Simulation summary

formula	space group	system	functional	remark	highest zone-center phonon frequency [cm-1]
AsIn3P2	Imm2	-	r²SCAN+D3(BJ)-ATM	without LO-TO splitting	332
CdHgS3Zn	P3m1	+2% (0001) biaxial strain	Stillinger-Weber (force field)	without LO-TO splitting	434